formula; case; functional; remark; result
clean W(110) surface; "reaction Mo(CO)6 → Mo(CO)5* + CO* at a full inhibitor layer of butanal (bound by butanal → C4H7O* + ½ H2; 4.0 per nm²), less one molecule per cell,, 1.48 nm² surface unit cell, gas-phase pressure of 10 Pa"; transition-state theory on optB88-vdW//r2SCAN+rVV10; "not checked against measurements; an upper limit; with estimated vibrations"; log10 of the reaction probability per surface collision at 250 °C 0.0
the gas-phase oxidative addition RuCl2(CO)2 + NH3 → RuH(NH2)Cl2(CO)2; -; transition-state theory with Eckart tunneling on ωB97M-V//ωB97X-D3(BJ); "this method missed its lab check on rates; may be far slower at low pressure; the pair may be trapped as a complex"; "log10 of the reaction efficiency k/k_coll at 100 °C in the high-pressure limit -16.0; log10 of the reaction efficiency k/k_coll at 200 °C in the high-pressure limit -13.6; log10 of the reaction efficiency k/k_coll at 300 °C in the high-pressure limit -12.0; log10 of the reaction efficiency k/k_coll at 400 °C in the high-pressure limit -10.8"
the gas-phase ligand exchange Sn(CH3)4 + AlH3 → SnH(CH3)3 + AlH2(CH3); -; transition-state theory with Eckart tunneling on ωB97M-V//ωB97X-D3(BJ); not checked against measurements; "log10 of the reaction efficiency k/k_coll at 100 °C in the high-pressure limit -8.0; log10 of the reaction efficiency k/k_coll at 200 °C in the high-pressure limit -7.2; log10 of the reaction efficiency k/k_coll at 300 °C in the high-pressure limit -6.6; log10 of the reaction efficiency k/k_coll at 400 °C in the high-pressure limit -6.2"
formation of MoI3 and HI from MoI4 and a free H atom via gas-phase abstraction; -; transition-state theory with Eckart tunneling on ωB97M-V//ωB97X-D3(BJ); "not checked against measurements; in ωB97M-V at 300 °C it's limited by collisions, so only an upper bound; a lower saddle may exist; overstated, as the saddle lies below the reactants"; "log10 of the reaction efficiency k/k_coll at 100 °C in the high-pressure limit 0.0; log10 of the reaction efficiency k/k_coll at 200 °C in the high-pressure limit 0.0; log10 of the reaction efficiency k/k_coll at 300 °C in the high-pressure limit 0.0; log10 of the reaction efficiency k/k_coll at 400 °C in the high-pressure limit 0.0"
gas-phase ligand exchange Rh(acac)(cod) + Al(CH3)3 → Rh(CH3)(cod) + Al(acac)(CH3)2; acac: acetylacetonate, cod: 1,5-cyclooctadiene; transition-state theory with Eckart tunneling on ωB97M-V//ωB97X-D3(BJ); "not checked against measurements; in ωB97M-V at 300 °C it's limited by collisions, so only an upper bound; one step's saddle wasn't found in DFT; overstated, as the saddle lies below the reactants"; "log10 of the reaction efficiency k/k_coll at 100 °C in the high-pressure limit 0.0; log10 of the reaction efficiency k/k_coll at 200 °C in the high-pressure limit 0.0; log10 of the reaction efficiency k/k_coll at 300 °C in the high-pressure limit -0.3; log10 of the reaction efficiency k/k_coll at 400 °C in the high-pressure limit -1.0"
gas-phase abstraction Ti(N(CH3)2)3Cp + H → Ti(CH3NCH2)(N(CH3)2)2Cp + H2; -; transition-state theory with Eckart tunneling on ωB97M-V//ωB97X-D3(BJ); not checked against measurements; "log10 of the reaction efficiency k/k_coll at 100 °C in the high-pressure limit -3.9; log10 of the reaction efficiency k/k_coll at 200 °C in the high-pressure limit -3.6; log10 of the reaction efficiency k/k_coll at 300 °C in the high-pressure limit -3.4; log10 of the reaction efficiency k/k_coll at 400 °C in the high-pressure limit -3.2"
vapor-phase oxidative addition (OA) step MoCl4 + N2H4 → Mo(NH2)2Cl4; -; transition-state theory with Eckart tunneling on ωB97M-V//ωB97X-D3(BJ); "this method missed its lab check on rates; needs a change of spin, so may be far slower; may be far slower at low pressure"; "base-10 logarithm of the probability of reaction per collision on the triplet surface at 100 °C in the high-pressure limit -14.7; base-10 logarithm of the probability of reaction per collision on the triplet surface at 200 °C in the high-pressure limit -12.7; base-10 logarithm of the probability of reaction per collision on the triplet surface at 300 °C in the high-pressure limit -11.4; base-10 logarithm of the probability of reaction per collision on the triplet surface at 400 °C in the high-pressure limit -10.3"
amorphous MoO3 surface bearing 4.1 OH groups per square nanometer, a model of the native oxide on Mo metal; reaction Mo(cht)(CO)3 → Mo(cht)(CO)2* + CO (Mo(cht)(CO)3 = tricarbonyl(cycloheptatriene)molybdenum), 1.46 nm² surface unit cell, gas-phase pressure of 10 Pa; transition-state theory on optB88-vdW//r2SCAN+rVV10; "r2SCAN+rVV10 missed its lab check on sticking probabilities; an upper limit; from a constrained structure, not a true saddle; one patch of a glass that a learned potential made; with estimated vibrations"; log10 of the reaction probability per surface collision at 250 °C -1.3
gas-phase oxidative addition Ir(C2H4)Cp + NH3 → IrH(C2H4)(NH2)Cp; -; transition-state theory with Eckart tunneling on ωB97M-V//ωB97X-D3(BJ); "this method missed its lab check on rates; overstated, as the saddle lies below the reactants; may be far slower at low pressure"; "log10 of the reaction efficiency k/k_coll at 100 °C in the high-pressure limit -4.4; log10 of the reaction efficiency k/k_coll at 200 °C in the high-pressure limit -4.4; log10 of the reaction efficiency k/k_coll at 300 °C in the high-pressure limit -4.4; log10 of the reaction efficiency k/k_coll at 400 °C in the high-pressure limit -4.3"
the gas-phase ligand exchange Cu(dmap)2 + SiH2Cl2 → Cu(dmap)Cl + SiH2ClOCH(CH2N(CH3)2)(CH3); dmap: 1-dimethylamino-2-propoxide; transition-state theory with Eckart tunneling on ωB97M-V//ωB97X-D3(BJ); "not checked against measurements; overstated, as the saddle lies below the reactants"; "log10 of the reaction efficiency k/k_coll at 100 °C in the high-pressure limit -0.4; log10 of the reaction efficiency k/k_coll at 200 °C in the high-pressure limit -1.6; log10 of the reaction efficiency k/k_coll at 300 °C in the high-pressure limit -2.5; log10 of the reaction efficiency k/k_coll at 400 °C in the high-pressure limit -3.1"
clean Cu(100) surface; reaction MoOCl4 → MoOCl3* + Cl*, 1.01 nm² surface unit cell, gas-phase pressure of 10 Pa; transition-state theory on optB88-vdW//r2SCAN+rVV10; "r2SCAN+rVV10 missed its lab check on sticking probabilities; an upper limit; no saddle was found"; log10 of the reaction probability per surface collision at 250 °C 0.0
gas-phase ligand exchange between MoOCl3 and SiH(CH3)3 to form MoH(O)Cl2 and SiCl(CH3)3; -; transition-state theory with Eckart tunneling on ωB97M-V//ωB97X-D3(BJ); not checked against measurements; "log10 of the reaction efficiency k/k_coll at 100 °C in the high-pressure limit -9.0; log10 of the reaction efficiency k/k_coll at 200 °C in the high-pressure limit -8.4; log10 of the reaction efficiency k/k_coll at 300 °C in the high-pressure limit -8.1; log10 of the reaction efficiency k/k_coll at 400 °C in the high-pressure limit -7.8"
clean Ru(0001) surface; "reaction HfCp(NMe2)3 → C11H22HfN3* + H* (by C-H scission; HfCp(NMe2)3 = (cyclopentadienyl)tris(dimethylamido)hafnium) at a full inhibitor layer of CF3COOH (bound by CF3COOH → C2O2F3* + ½ H2; 6.3 per nm²), less one molecule per cell,, 1.57 nm² surface unit cell, gas-phase pressure of 10 Pa"; transition-state theory on optB88-vdW//r2SCAN+rVV10; "not checked against measurements; with estimated vibrations"; log10 of the reaction probability per surface collision at 250 °C -15.6
protolysis reaction MoCl5(g) + HN(CH3)2(g) → Mo(N(CH3)2)Cl4(g) + HCl(g); -; transition-state theory with Eckart tunneling on ωB97M-V//ωB97X-D3(BJ); this method missed its lab check on rates; "log10 of the reaction efficiency k/k_coll at 100 °C in the high-pressure limit -8.4; log10 of the reaction efficiency k/k_coll at 200 °C in the high-pressure limit -7.9; log10 of the reaction efficiency k/k_coll at 300 °C in the high-pressure limit -7.5; log10 of the reaction efficiency k/k_coll at 400 °C in the high-pressure limit -7.1"
the gas-phase reaction MoOF4 + C6H5OH → Mo(OC6H5)(OH)F4; "second reactant: a molecular model of a phenolic hydroxyl; surface modeled: an oxidised carbon mask, or a resist"; transition-state theory with Eckart tunneling on ωB97M-V//ωB97X-D3(BJ) (ωB97X-V for some structures); not checked against measurements; "log10 of the reaction efficiency k/k_coll at 100 °C in the high-pressure limit -19.1; log10 of the reaction efficiency k/k_coll at 200 °C in the high-pressure limit -16.4; log10 of the reaction efficiency k/k_coll at 300 °C in the high-pressure limit -14.6; log10 of the reaction efficiency k/k_coll at 400 °C in the high-pressure limit -13.3"
the gas-phase reaction Hf(CH3)2Cp2 + cyclo[CH2SiH2CH2SiH2] → Hf(CH2SiH2CH2SiH2CH3)(CH3)Cp2; "second reactant: a molecular model of a carbosilane ring of two Si; surface modeled: a low-k organosilicate"; transition-state theory with Eckart tunneling on ωB97M-V//ωB97X-D3(BJ); "not checked against measurements; another of the model's groups binds in the highest saddle, which may lie too low"; "log10 of the reaction efficiency k/k_coll at 100 °C in the high-pressure limit -29.7; log10 of the reaction efficiency k/k_coll at 200 °C in the high-pressure limit -25.2; log10 of the reaction efficiency k/k_coll at 300 °C in the high-pressure limit -22.2; log10 of the reaction efficiency k/k_coll at 400 °C in the high-pressure limit -20.1"
clean, unfunctionalized surface of amorphous HfO2; reaction MoOCl4 → MoOCl3* + Cl*, 1.19 nm² surface unit cell, gas-phase pressure of 10 Pa; transition-state theory on optB88-vdW//r2SCAN+rVV10; "r2SCAN+rVV10 missed its lab check on sticking probabilities; an upper limit; no saddle was found; one patch of a glass that a learned potential made"; log10 of the reaction probability per surface collision at 250 °C 0.0
gas-phase reaction Mo(MeCp)(CO)(NO) + cyclo[NHSiH2NHSiH2] → MoH(cyclo[NSiH2NHSiH2])(MeCp)(CO)(NO); "second reactant: a molecular model of a silazane ring of two Si; surface modeled: silicon nitride"; transition-state theory with Eckart tunneling on ωB97M-V//ωB97X-D3(BJ); "not checked against measurements; a structure keeps a stray imaginary mode; overstated, as the saddle lies below the reactants; the pair may be trapped as a complex"; "log10 of the reaction efficiency k/k_coll at 100 °C in the high-pressure limit -4.1; log10 of the reaction efficiency k/k_coll at 200 °C in the high-pressure limit -4.4; log10 of the reaction efficiency k/k_coll at 300 °C in the high-pressure limit -4.7; log10 of the reaction efficiency k/k_coll at 400 °C in the high-pressure limit -4.8"
bare Mo(110); "reaction [C4H10N]* + MoCl5 → Cl* + [C4H10N]MoCl4* at a full inhibitor layer of butylamine (bound by BuNH2 → C4H10N* + ½ H2; 5.9 per nm²), less one molecule per cell,, 1.54 nm² cell, gas at 10 Pa"; transition-state theory on optB88-vdW//r2SCAN+rVV10; "not checked against measurements; from a constrained structure, not a true saddle; the top may be a constrained point on the way into the layer; with estimated vibrations"; log10 of the reaction probability per surface collision at 400 °C 0.0
the gas-phase reaction HF + cyclo[OSiH2OSiH2OSiH2] → HOSiH2OSiH2OSiH2F; "second reactant: a molecular model of a siloxane ring of three Si; surface modeled: silica"; transition-state theory with Eckart tunneling on ωB97M-V//ωB97X-D3(BJ); not checked against measurements; "log10 of the reaction efficiency k/k_coll at 100 °C in the high-pressure limit -12.4; log10 of the reaction efficiency k/k_coll at 200 °C in the high-pressure limit -10.5; log10 of the reaction efficiency k/k_coll at 300 °C in the high-pressure limit -9.2; log10 of the reaction efficiency k/k_coll at 400 °C in the high-pressure limit -8.3"
the gas-phase abstraction SiH3Cl + H → SiH3 + HCl; -; transition-state theory with Eckart tunneling on ωB97M-V//ωB97X-D3(BJ); a lower saddle may exist; "log10 of the reaction efficiency k/k_coll at 100 °C in the high-pressure limit -13.7; log10 of the reaction efficiency k/k_coll at 200 °C in the high-pressure limit -11.2; log10 of the reaction efficiency k/k_coll at 300 °C in the high-pressure limit -9.5; log10 of the reaction efficiency k/k_coll at 400 °C in the high-pressure limit -8.4"
gas-phase protolysis Ru(EtCp)(dmpd) + N2H4 → Ru(NH2NH)(EtCp) + Hdmpd; Hdmpd: 2,4-dimethyl-1,3-pentadiene, dmpd: 2,4-dimethylpentadienyl; transition-state theory with Eckart tunneling on ωB97M-V//ωB97X-D3(BJ); this method missed its lab check on rates; "log10 of the reaction efficiency k/k_coll at 100 °C in the high-pressure limit -18.8; log10 of the reaction efficiency k/k_coll at 200 °C in the high-pressure limit -16.0; log10 of the reaction efficiency k/k_coll at 300 °C in the high-pressure limit -14.2; log10 of the reaction efficiency k/k_coll at 400 °C in the high-pressure limit -12.9"
gas-phase reaction WF6 + Si(OH)(CH3)(OSiH3)2 → W(OSi(CH3)(OSiH3)2)F5 + HF; "second reactant: a molecular model of a silanol beside a methyl; surface modeled: a low-k organosilicate"; transition-state theory with Eckart tunneling on ωB97M-V//ωB97X-D3(BJ); not checked against measurements; "log10 of the reaction efficiency k/k_coll at 100 °C in the high-pressure limit -13.4; log10 of the reaction efficiency k/k_coll at 200 °C in the high-pressure limit -12.0; log10 of the reaction efficiency k/k_coll at 300 °C in the high-pressure limit -11.1; log10 of the reaction efficiency k/k_coll at 400 °C in the high-pressure limit -10.4"
amorphous WO3 with 4.1 OH per nm² (a model of tungsten's native oxide); reaction O-H* + Mo(NtBu)2(NMe2)2 → O-Mo(NtBu)2(NMe2)* + HNMe2 (Mo(NtBu)2(NMe2)2 = bis(tert-butylimido)bis(dimethylamido)molybdenum), 1.46 nm² cell, gas at 10 Pa; transition-state theory on rev-vdW-DF2//r2SCAN+rVV10; "this method missed its lab check on sticking probabilities; an upper limit; no saddle was found; one patch of a glass that a learned potential made"; log10 of the reaction probability per surface collision at 250 °C 0.0
MoO2Br2 + H2 → Mo(OH)2Br2 (addition, gas phase); -; transition-state theory with Eckart tunneling on ωB97M-V//ωB97X-D3(BJ); "not checked against measurements; needs a change of spin, so may be far slower; may be far slower at low pressure; a path in another spin may be far faster"; "log10 of the per-collision reaction probability for the singlet pathway at 100 °C in the high-pressure limit -31.4; log10 of the per-collision reaction probability for the singlet pathway at 200 °C in the high-pressure limit -26.7; log10 of the per-collision reaction probability for the singlet pathway at 300 °C in the high-pressure limit -23.0; log10 of the per-collision reaction probability for the singlet pathway at 400 °C in the high-pressure limit -20.2"
amorphous Si3N4 with 4.3 NH2 and 4.3 NH per nm²; "reaction N-H* + MoCl5 → N-MoCl4* + HCl at a full inhibitor layer of 2,2,6,6-tetramethyl-3,5-heptanedione (enol) (bound by Hthd + NH2* → C11H19O2* + NH3; 1.7 per nm²), 1.16 nm² cell, gas at 10 Pa"; transition-state theory on r2SCAN+rVV10; "not checked against measurements; a higher saddle may lie on the way; from a constrained structure, not a true saddle; its edge-sharing tetrahedra may be unusually reactive; one patch of a glass that a learned potential made; the slab has a lower form; with estimated vibrations"; log10 of the reaction probability per surface collision at 400 °C -13.6
gas-phase reaction WF6 + cyclo[NHSiH2NHSiH2] → W(cyclo[NSiH2NHSiH2])F5 + HF; "second reactant: a molecular model of a silazane ring of two Si; surface modeled: silicon nitride"; transition-state theory with Eckart tunneling on ωB97M-V//ωB97X-D3(BJ); "not checked against measurements; a structure keeps a stray imaginary mode"; "log10 of the reaction efficiency k/k_coll at 100 °C in the high-pressure limit -16.9; log10 of the reaction efficiency k/k_coll at 200 °C in the high-pressure limit -14.5; log10 of the reaction efficiency k/k_coll at 300 °C in the high-pressure limit -12.9; log10 of the reaction efficiency k/k_coll at 400 °C in the high-pressure limit -11.7"
gas-phase protolysis Ru(C2H5)Cp(CO)2 + N2H4 → Ru(NH2NH)(C2H5)(CO)2 + CpH; -; transition-state theory with Eckart tunneling on ωB97M-V//ωB97X-D3(BJ); "this method missed its lab check on rates; part of the path wasn't followed, so the barrier may be higher"; "log10 of the reaction efficiency k/k_coll at 100 °C in the high-pressure limit -21.9; log10 of the reaction efficiency k/k_coll at 200 °C in the high-pressure limit -18.6; log10 of the reaction efficiency k/k_coll at 300 °C in the high-pressure limit -16.4; log10 of the reaction efficiency k/k_coll at 400 °C in the high-pressure limit -14.8"
insertion reaction SiH3N(CH3)2 + SiCl2 → CH3N(CH3)SiH2SiHCl2 in the gas phase; -; transition-state theory with Eckart tunneling on ωB97M-V//ωB97X-D3(BJ); "this method missed its lab check on rates; may be far slower at low pressure"; "log10 of the reaction efficiency k/k_coll at 100 °C in the high-pressure limit -11.6; log10 of the reaction efficiency k/k_coll at 200 °C in the high-pressure limit -10.4; log10 of the reaction efficiency k/k_coll at 300 °C in the high-pressure limit -9.6; log10 of the reaction efficiency k/k_coll at 400 °C in the high-pressure limit -9.1"
gas-phase reaction Si(CH3)3(N(CH3)2) + cyclo[NHSiH2NHSiH2] → Si(CH3)3(NHSiH2NHSiH2N(CH3)2); "second reactant: a molecular model of a silazane ring of two Si; surface modeled: silicon nitride"; transition-state theory with Eckart tunneling on ωB97M-V//ωB97X-D3(BJ); "not checked against measurements; a structure keeps a stray imaginary mode"; "log10 of the reaction efficiency k/k_coll at 100 °C in the high-pressure limit -14.5; log10 of the reaction efficiency k/k_coll at 200 °C in the high-pressure limit -13.1; log10 of the reaction efficiency k/k_coll at 300 °C in the high-pressure limit -12.2; log10 of the reaction efficiency k/k_coll at 400 °C in the high-pressure limit -11.5"
the gas-phase silylation Mo((CH3)3CN)2(N(CH3)2)2 + Si2H6 → Mo((CH3)3CN)2(N(CH3)2)(SiH3) + SiH3N(CH3)2; -; transition-state theory with Eckart tunneling on ωB97M-V//ωB97X-D3(BJ); not checked against measurements; "log10 of the reaction efficiency k/k_coll at 100 °C in the high-pressure limit -18.2; log10 of the reaction efficiency k/k_coll at 200 °C in the high-pressure limit -16.0; log10 of the reaction efficiency k/k_coll at 300 °C in the high-pressure limit -14.5; log10 of the reaction efficiency k/k_coll at 400 °C in the high-pressure limit -13.5"
the gas-phase silylation Al(C2H5)3 + Si2H6 → Al(C2H5)2(SiH3) + SiH3CH2CH3; -; transition-state theory with Eckart tunneling on ωB97M-V//ωB97X-D3(BJ); not checked against measurements; "log10 of the reaction efficiency k/k_coll at 100 °C in the high-pressure limit -23.2; log10 of the reaction efficiency k/k_coll at 200 °C in the high-pressure limit -19.5; log10 of the reaction efficiency k/k_coll at 300 °C in the high-pressure limit -17.1; log10 of the reaction efficiency k/k_coll at 400 °C in the high-pressure limit -15.4"